First-principles data

| Formula | Symmetry | Method | Remark | Energy of mixing from V3Ag2 and Hf3Ag2 in the I4/mmm structure [meV/atom] |
|---|---|---|---|---|
| Hf3V3Ag4 | Amm2 | DFT (r2SCAN) | doubtful | -3.520 |